Computed values

Task: estimate the PET-OMAD-S (machine-learned potential) result for Hg5ZnS2Te4 (P3m1).
Answer: isotropic shear modulus μ (Hill approximation) 13.17 GPa, isotropic Young's modulus in the Voigt–Reuss–Hill (VRH) scheme 35.98 GPa, second-order elastic constant C11 65.95 GPa, second-order elastic constant C12 33.02 GPa, second-order elastic constant C13 32.13 GPa and second-order elastic constant C33 77.98 GPa

Q: What does r2SCAN+D3(BJ) give for pyrite-type SiN2 (+1.5% uniaxial strain parallel to [110])?
A: The mean atomic volume is 7.3 Å3/atom.

Q: What does HSE give for ZrCuZn2 (F-43m)?
A: The theoretical VBM–CBM gap is 0.00 eV.

Task: estimate the HISS result for CoNiCu (I4mm).
Answer: magnetic moment per atom 0.95 μ_B/atom

Task: estimate the rVV10 result for CoSn2I6 (C2/m).
Answer: formation energy from the elements -0.68 eV atom⁻¹

Q: What does r²SCAN give for TiCrSn2O8 (Immm)?
A: The largest atomic spin magnetic moment is 1.846 μ_B.

Q: What does TM give for RhPd5 (P4/mmm) ((100) plane strained biaxially by -2%)?
A: The mean atomic volume is 14.3 Å3/atom.

Q: What does GGA-PBEsol give for Gd2BiO2 (I4/mmm) (-2% biaxial strain in the (001) plane)?
A: The magnetic moment per atom is 2.79 μ_B/atom.